DFT results

diamond(100)-(2×1), with one H on each dimer atom, after replacing 4.0 H per nm² by Br, 1.01 nm² cell | r2SCAN+rVV10 (remark: from a provisional projection) | bond-averaged Br-C ICOHP for added Br atoms with C coordination number 1 -6.20 eV | ICOBI-derived mean bond order of Br–C bonds formed by added Br having 1 C in the first coordination shell 0.91